Crystal & System & Functional & Shortest Ru(adsorbate)–Ru(surface) bond length [Å] & Minimum bond length from adsorbed-species carbon to surface ruthenium [Å] & Minimum bond length from adsorbed-species oxygen to surface ruthenium [Å] & Longest Ru-C bond length in the adsorbate [Å] & Longest intra-adsorbate C-C bond length [Å] & Ru–O bond length in the adsorbate [Å] \\
\hline
Ru(dmbd)(CO)3 adsorbed on Ru(0001) precovered with 3.8 NH per nm² & 1.59 nm² cell, dmbd: 2,3-dimethylbutadiene & rev-vdW-DF2 & 2.62 & 2.00 & 2.32 & 2.37 & 1.51 & 2.29 \\